DFT results

compound  symmetry  case  functional  remark  result
intermetallic Ti4ZrRh  #123  -  DFT-r2SCAN  -  average DOS within approximately ±0.2 eV of the Fermi level 0.882 states/eV per atom; polarization-averaged intraband plasma energy 3.772 eV; ω_p (basal plane) 4.254 eV; bare c-axis plasma frequency ω_p,c 2.547 eV; orientationally averaged ρλ figure of merit 12.46 10⁻¹⁶ Ω m²; (ρλ)_ab 9.833 10⁻¹⁶ Ω m²
titanium carbide (Ti3C)  #167  -  DFT-PBEsol  -  average DOS within approximately ±0.2 eV of the Fermi level 0.814 states/eV per atom
inverse Heusler Fe2CoSi  #216  (001)-plane biaxial strain: +0.75%  DFT-r2SCAN  -  average DOS within approximately ±0.2 eV of the Fermi level 0.532 states/eV per atom; mean magnitude of the group velocity on the Fermi surface 3.888 10⁵ m/s; DOS spin polarization near E_F -13.05 %; largest single-site spin moment (m_max) 2.832 μ_B; strain energy per atom 0.968 meV atom⁻¹; half-trace of the in-plane stress tensor (compression negative) 1.676 GPa
strontium palladium platinum oxide (SrPdPt2O6)  #65  (100)-plane biaxial strain: +4.5%  SOGGA  -  average DOS within approximately ±0.2 eV of the Fermi level 0.356 states/eV per atom; strain energy per atom 39.61 meV atom⁻¹; half-trace of the in-plane stress tensor (compression negative) 11.20 GPa
scandium gallium oxide (Sc3GaO)  #194  -  DFT-PBEsol  -  average DOS within approximately ±0.2 eV of the Fermi level 1.039 states/eV per atom; Hill shear modulus 65.25 GPa; VRH-averaged elastic modulus E 160.0 GPa; relative total energy (Pm-3m phase taken as zero) 69.52 meV atom⁻¹; Poisson's ratio (Voigt–Reuss–Hill average) 0.226; isotropic aggregate V_P 6.377 km/s
BeCu2GeSe4  I-42m  -  MS-PBEl  -  average DOS within approximately ±0.2 eV of the Fermi level 0.048 states/eV per atom
VCo3Al2  P4/mmm  +2.4% uniaxial strain along [001], other dimensions held  LDA (VWN)  -  average DOS within approximately ±0.2 eV of the Fermi level 1.075 states/eV per atom; DOS spin polarization near E_F 12.46 %; largest single-site spin moment (m_max) 0.455 μ_B
barium ruthenium rhodium phosphide (BaRuRhP2)  #119  -  LDA+SOC  -  average DOS within approximately ±0.2 eV of the Fermi level 0.399 states/eV per atom
intermetallic MnCo4Al2In  #47  -  HLE17  -  average DOS within approximately ±0.2 eV of the Fermi level 0.476 states/eV per atom; DOS spin polarization near E_F 3.42 %; largest single-site spin moment (m_max) 3.625 μ_B
intermetallic Zr6GaZn  #187  -  LDA+SOC  -  average DOS within approximately ±0.2 eV of the Fermi level 1.075 states/eV per atom
intermetallic Ta2Co  #140  (110)-plane biaxial strain: -1%  DFT-HSE06  doubtful: the average over energy may be far from the value at the Fermi level itself, and can even change the other way  average DOS within approximately ±0.2 eV of the Fermi level 0.627 states/eV per atom
RhPb2  Fm-3m  -  SCAN  -  average DOS within approximately ±0.2 eV of the Fermi level 0.469 states/eV per atom; mean magnitude of the group velocity on the Fermi surface 7.729 10⁵ m/s
dihafnium nitride  #166  -  BLYP  -  average DOS within approximately ±0.2 eV of the Fermi level 0.799 states/eV per atom; mean magnitude of the group velocity on the Fermi surface 3.500 10⁵ m/s
Zr2PdZn3In2  P-4m2  on the lattice of Zr2PdCu3In2  DFT-r2SCAN  -  average DOS within approximately ±0.2 eV of the Fermi level 0.393 states/eV per atom
C40 niobium disilicide  #181  -  MS-PBEl  -  average DOS within approximately ±0.2 eV of the Fermi level 0.375 states/eV per atom
CdRhF6  R-3  on the lattice of HgRhF6  DFT-PBEsol  -  average DOS within approximately ±0.2 eV of the Fermi level 0.856 states/eV per atom; DOS spin polarization near E_F -97.27 %; largest single-site spin moment (m_max) 0.582 μ_B
intermetallic Ag3Sn  #139  -  r2SCAN+rVV10  -  average DOS within approximately ±0.2 eV of the Fermi level 0.268 states/eV per atom; mean magnitude of the group velocity on the Fermi surface 9.735 10⁵ m/s
Cr6PdPtN2  Fm-3m  +4.5% shear strain between [001] and [110]  DFT-PBEsol  doubtful: two programs disagree under PBEsol  average DOS within approximately ±0.2 eV of the Fermi level 1.039 states/eV per atom; largest single-site spin moment (m_max) 1.274 μ_B; strain energy per atom -8.639 meV atom⁻¹
indium zirconium hydride (In2ZrH6)  #164  -  rVV10  doubtful: it relaxed to a cell whose proportions differ from the given one's by over 8%  average DOS within approximately ±0.2 eV of the Fermi level 0.313 states/eV per atom
tantalum titanium germanide (TaTiGe)  #189  lattice fixed to that of ZrTiGe  BLYP  doubtful: the average over energy may be far from the value at the Fermi level itself, and can even change the other way  average DOS within approximately ±0.2 eV of the Fermi level 0.881 states/eV per atom
Ta2NbAsN2  #38  -  DFT-HSE06  -  average DOS within approximately ±0.2 eV of the Fermi level 0.041 states/eV per atom; Hill shear modulus 184.3 GPa; VRH-averaged elastic modulus E 453.7 GPa; Poisson's ratio (Voigt–Reuss–Hill average) 0.231; isotropic aggregate V_P 6.591 km/s; v_t (polycrystal) 3.900 km/s
vanadium nickel selenide (VNi3Se4)  #215  -  r2SCAN+SOC  -  average DOS within approximately ±0.2 eV of the Fermi level 1.172 states/eV per atom
intermetallic Mg2PdAg  #225  -  DFT-PBEsol  -  average DOS within approximately ±0.2 eV of the Fermi level 0.327 states/eV per atom; mean magnitude of the group velocity on the Fermi surface 11.06 10⁵ m/s; polarization-averaged intraband plasma energy 8.148 eV; orientationally averaged ρλ figure of merit 8.490 10⁻¹⁶ Ω m²
barium chromium fluoride (BaCrF6)  #166  -  r2SCAN+SOC  doubtful: the run may have ended in a false, metastable or unconverged electronic or spin state  average DOS within approximately ±0.2 eV of the Fermi level 0.631 states/eV per atom